First-principles data

1. AlIn3NSb3 [P3m1, trigonal]: MACE-MPA-0 (machine-learned potential) energy of formation 0.12 eV/atom
2. Sr2Ti3O8 [C2/m]: DFT (r2SCAN) energy of formation -3.42 eV/atom
3. ScVO3 [P63/mmc, hexagonal]: DFT (r2SCAN) energy of formation -3.02 eV/atom
4. TlCs2I3 [Immm, orthorhombic]: hybrid DFT (HSE06) energy of formation -1.43 eV/atom